Formula & Case & Method & Remark & Length of the new Si-F bond in the product [Å] \\
\hline
amorphous Si3N4 with 4.3 NH2 and 4.3 NH per nm² & etch step (*N)2(*NH)Si(NH2) + HF(g) + H2O(g) → (*N)2(*NH)SiF + H2O(g) + NH3(g) (HF replacing NH2, with H2O as the proton's relay), at the Si that starts bonded to N at 1.71, N at 1.71, N at 1.81 and N at 1.85 Å, whose 1.71 Å bond breaks, 1.16 nm² cell & r²SCAN+rVV10 & its edge-sharing tetrahedra may be unusually reactive; one patch of a glass that a learned potential made; one site of one small amorphous model; the surface is metastable, as it has a lower form & 1.61 \\